Simulation summary

crystal & space group & theory & result \\
\hline
BaSrZnWO6 & I-4, tetragonal & r2SCAN & magnetization M 0.00 μB per atom \\
Sc3Ti5N8 & R-3m & r2SCAN & ΔHf -2.03 eV per atom \\
LaAgIn5 & P4/mmm & r2SCAN+rVV10 & volume 25.4 A^3/atom \\
NdPdBi2 & P4/nmm, tetragonal & r2SCAN+rVV10 & volume 26.1 A^3/atom \\